Simulation summary

PBEsol+DMFT gives LuNi4Al (F-43m) a calculated band gap of 0.00 eV. hybrid DFT (HSE06) predicts that MgHg4STe4 (I-4m2) (at 3 GPa) has a calculated smallest direct gap of 0.659 eV. DFT (r2SCAN) gives K2NaH2F (Cm) (+2.4% biaxial strain in the (001) plane) a volume of 19.1 Å³ per atom. rVV10 predicts that Zr2SnS5Se (P3m1) has a calculated band gap of 0.44 eV. DFT (r2SCAN) gives Al2WO6 (P-31m) (-3.6% biaxial strain in the (0001) plane) a volume of 8.9 Å³ per atom. vdW-DF3-opt1 gives AgZnGaS3 (Cm) a formation energy of -0.67 eV per atom. r2SCAN+rVV10 predicts that CoZnSn2O6 (R3) has a formation energy of -1.68 eV per atom. hybrid DFT (HSE06) gives GdKO2 (R-3m) a calculated band gap of 2.14 eV. DFT (r2SCAN) predicts that Ba2AsTaO6 (Fm-3m) has a mean electron effective mass of 0.69 electron masses. DFT (r2SCAN) gives Ga7PAs6 (R3m) (remark: without LO-TO splitting) a highest zone-center phonon frequency of 367 cm⁻¹. PET-OMat-S (machine-learned potential) gives Hg2SSe (P3m1) a formation energy of -0.15 eV per atom. DFT (r2SCAN) gives CsInF2Cl2 (P4/mmm) a median energy of the optical transitions of 11.02 eV. PET-OMAD-S (machine-learned potential) gives WAl (P4/nmm) a formation energy of -0.09 eV per atom. DFT (LDA) predicts that Zr2B (R-3m) has a density of states within about 0.2 eV of the Fermi level of 0.602 states/eV per atom. WC predicts that NaCaTeI (R3m) has a formation energy of -1.46 eV per atom. SevenNet-0 (machine-learned potential) predicts that Si4CGe3 (Amm2) has a volume of 18.7 Å³ per atom.